{"compound": "tetragonal TaCoBa2O6", "space_group": "I4/mmm", "method": "r2SCAN+U", "average electron effective mass [m_e]": 3.90}
{"compound": "KLi2CuF8", "space_group": "P-1", "method": "r²SCAN", "average electron effective mass [m_e]": 20.00}
{"compound": "tetragonal Rb2AsBr5", "space_group": "I4mm", "method": "r2SCAN+rVV10", "average electron effective mass [m_e]": 0.66}
{"compound": "Cr2SeS2", "space_group": "Immm", "method": "r²SCAN", "average electron effective mass [m_e]": 0.81}
{"compound": "orthorhombic PaCuCsSe3", "space_group": "Cmcm", "method": "r2SCAN+rVV10", "average electron effective mass [m_e]": 6.70}
{"compound": "monoclinic ZrHf2Mg3N6", "space_group": "C2/m", "method": "r²SCAN", "average electron effective mass [m_e]": 0.38}
{"compound": "orthorhombic CaKAsO4", "space_group": "Cmcm", "method": "r²SCAN", "average electron effective mass [m_e]": 0.49}
{"compound": "hexagonal BaTiO3", "space_group": "P63/mmc", "method": "r²SCAN", "average electron effective mass [m_e]": 0.86, "expt.": "BaTiO3 (P4mm): electron mass 6.5 m_e"}
{"compound": "SrPt(SO4)2", "space_group": "C2/m", "method": "r²SCAN", "average electron effective mass [m_e]": 2.60}
{"compound": "rhombohedral MgAg2K2Cl6", "space_group": "R-3m", "method": "r2SCAN+rVV10", "average electron effective mass [m_e]": 0.40}
{"compound": "YAg2ScS4", "space_group": "P2/m", "method": "r²SCAN", "average electron effective mass [m_e]": 1.40}
{"compound": "Cs2AgF4", "space_group": "Cmce", "method": "r²SCAN", "average electron effective mass [m_e]": 2.50}
{"compound": "monoclinic PuNdRb2Te4", "space_group": "P2/m", "method": "r2SCAN+rVV10", "average electron effective mass [m_e]": 15.00}
{"compound": "triclinic BiAs2S4", "space_group": "P1", "method": "r2SCAN+rVV10", "average electron effective mass [m_e]": 0.96}
{"compound": "tetragonal HgCu2I4", "space_group": "P-42m", "method": "r2SCAN+rVV10", "average electron effective mass [m_e]": 0.26}
{"compound": "spinel MgY2S4", "method": "r²SCAN", "average electron effective mass [m_e]": 0.48}